DFT results

At the DFT-r2SCAN level, an In dangling bond (backed by two As and one O) with added F near the interface of HfO2 on In-terminated InAs(001) (d = 0.2 Å into InAs, measured from interface 1 (HfO2 on the upper, cation-terminated (001) face of InAs)) (remark: one site in one model; shallow levels aren't counted; a lower structure may be missing; the passivant also bonds to other atoms) shows a stable charge from the valence band maximum to the conduction band minimum of InAs of 0.00 e.